vanadium monosulfide (space group P6_3mc) (spins parallel) was studied in DFT (PBEsol), where its net spin moment equals 1.14 Bohr magnetons per atom.